Simulation summary

| Formula | Space group | Case | Method | Calculated energy gap [eV] |
|---|---|---|---|---|
| lithium hafnium bromide Li₂HfBr₆ | R3̄, no. 148 | - | SCAN | 3.69 |
| Zn3In | I4/mmm | on the lattice of Pd3In | WC | 0.00 |